DFT results

## BaPdGe$_3$ (I4mm)
DFT-HSE06 results
remark: doubtful: it includes the strain energy of another functional's geometry
formation energy: -0.62 eV atom⁻¹

## Mg2Si2P3As (C2)
DFT-PBEsol results
remark: doubtful
static dielectric constant κ: 11.7

## WO3 (P4/nmm), -3.6% biaxial strain in the (100) plane
rev-vdW-DF2 results
remark: doubtful: the cell's symmetry or starting geometry may have kept it from a lower structure
maximum zone-centre phonon frequency ω$_{max}$ of the modelled cell: 1069 cm⁻¹
E(ε) − E(0): 45.34 meV atom⁻¹
mean biaxial stress (tension positive): -6.501 GPa

## scheelite-type YAsO$_4$ (I4$_1$/a)
DFT-PBEsol results
static dielectric constant κ: 13.3